Sn$_2$SeCTe$_5$ (P3m1), at 2 GPa | HSE06 | computed band gap: 0.0 eV
Sn$_2$SSe (Pmn2$_1$), under biaxial strain of +2% in the (010) plane, other dimensions fixed | GW (G0W0@PBE) | computed band gap: 1.1 eV
cubic perovskite potassium magnesium fluoride | PBE | computed band gap: 7.0 eV
Ga4TeSeS2 (P3m1), -2% uniaxial strain along [1-100] | PBE+D3(BJ) | computed band gap: 0.0 eV
RuCoNi (P2$_1$/m) | vdW-DF2 | computed band gap: 0.0 eV
Ti3Nb3Al2C4 (P-3m1), +3% biaxial strain in the (10-10) plane, other dimensions held | PBE | computed band gap: 0.0 eV
α-germanium nitride, ε$_{biax}$ = +0.5% in the (0001) plane | WC | computed band gap: 2.4 eV
Ta2SeS (P-6m2) | PBEsol+SOC | computed band gap: 0.0 eV